DFT results

| crystal | theory | interface energy [J/m²] |
|---|---|---|
| TaNi2/AlN(000-1) Schottky contact | r²SCAN | 2.36 |
| TiC/β-Ga2O3(-201) Schottky contact | r²SCAN | -0.11 |
| WC/AlGaN2(000-1) Schottky contact | r²SCAN | 2.82 |
| Nb3Sb/6H-SiC(0001) Schottky contact | r²SCAN | 1.92 |
| Er3Si5/Si(001) Schottky contact, with Sc segregation | r²SCAN | 0.55 |
| NiSb2/H-terminated diamond(110) Schottky contact | r²SCAN | -0.24 |
| LaPd3/c-BN(001) Schottky contact | r²SCAN | 3.79 |
| YZn on c-BN(110) | r²SCAN | 2.55 |
| Ir/Cd2SeTe(001) Schottky contact | r²SCAN | 1.42 |
| Hf/CdS(10-10) Schottky contact | r²SCAN | -1.05 |
| ScNi2 on SiGe(001) | r²SCAN | -0.34 |
| MgPd/α-Ga2O3(0001) Schottky contact | r²SCAN | -0.25 |
| ScGa2/ZnTe(001) Schottky contact | r²SCAN | 0.07 |
| Er3Si5/Si(111) Schottky contact, with Cl segregation | r²SCAN | 0.06 |
| Be/AlN(10-10) Schottky contact | r²SCAN | 2.41 |
| HfRh3/GaN(0001) Schottky contact | r²SCAN | 1.41 |
| PdGa5 on GaN(10-10) | r²SCAN | 0.94 |
| Gd5Si3 on Si(001), with segregated Sc | r²SCAN | 0.04 |
| Zr5Si3/Si(110) Schottky contact, with Ge segregation | r²SCAN | 0.89 |
| ZrAl3/O-terminated diamond(001) Schottky contact | r²SCAN | -3.19 |
| NbIr3 on 3C-SiC(001) | r²SCAN | 1.83 |
| TaGe2 on ZnS(001) | r²SCAN | 1.10 |
| Be/3C-SiC(110) Schottky contact | r²SCAN | 2.60 |
| W5Si3/AlSb(110) Schottky contact | r²SCAN | 1.48 |
| Bi/ZnSe(001) Schottky contact | r²SCAN | 0.63 |
| NbIr/c-BN(001) Schottky contact | r²SCAN | 3.80 |
| BePd on ZnO(000-1) | r²SCAN | -2.00 |
| Sc3Si5/AlGaN2(0001) Schottky contact | r²SCAN | -0.39 |
| HfAl3/AlGaN2(000-1) Schottky contact | r²SCAN | 1.32 |
| HfPd3/4H-SiC(000-1) Schottky contact | r²SCAN | 1.54 |
| VSi2/Si(111) Schottky contact, with Zn segregation | r²SCAN | 1.86 |
| Pt3Sn on BAs(110) | r²SCAN | 0.73 |